{"compound": "H-saturated Si(100)-2×1 (two H per dimer, one on each Si)", "system": "band of the antisymmetric Al-C stretch of CH3 bonded to Al (mixed with the rock of CH3 bonded to Al; one mode per cell) at the reacting site after the step Si-H* + AlMe3 → Si-AlMe2* + CH4, 1.2 nm² surface cell", "method": "rev-vdW-DF2", "remark": "the product may have lower forms", "harmonic normal-mode frequency [cm^-1]": 679}
{"compound": "a-SiO2 (4.1 OH/nm²)", "system": "band of the bend of CH bonded to two C and Hf (the 4th highest in wavenumber of 5 such; 2 modes per cell) at the reacting site before the step O-H* + O-Hf(C5H5)(NMe2)2* → (O)2Hf(C5H5)(NMe2)* + HNMe2 (earlier: HfCp(NMe2)3 binds at O-H and loses NMe2 as HNMe2), 1.5 nm² surface cell", "method": "r²SCAN+rVV10", "remark": "such values missed their lab check in r2SCAN+rVV10; one small patch, and a learned potential made the glass", "intensity-weighted mean harmonic frequency [cm^-1]": 919, "vibrational wavenumber in the harmonic approximation with hydrogen exchanged for deuterium [cm^-1]": 742}